* added Ca atom in a-Al3O3N, in the +2 charge state, mean over the most stable site of each cell: DFT (r2SCAN) (remark: this method missed its lab check; a learned potential made the glass) distance between Ca and the closest atom 2.25 Å